Calculated properties

| compound | case | functional | remark | principal ⁵⁷Fe hyperfine value (smallest in size) [MHz] | principal ⁵⁷Fe hyperfine value (middle in size) [MHz] | principal ⁵⁷Fe hyperfine value (largest in size) [MHz] | core-polarization part of the isotropic ⁵⁷Fe hyperfine coupling [MHz] |
|---|---|---|---|---|---|---|---|
| GaN | Fe on the Ga site neighboring As on the N site, charge +2, spin 5/2, about Cs symmetry, nucleus: Fe with 3 N at 1.91 Å and 1 As at 2.32 Å, part of the defect and with the most spin | HSE06 | transition-metal guests' couplings missed their lab check; a state with opposed spins is lower; not HSE06's ground state; the orbital term is left out, and may be large | -6.70 | -6.75 | -13.6 | -24.1 |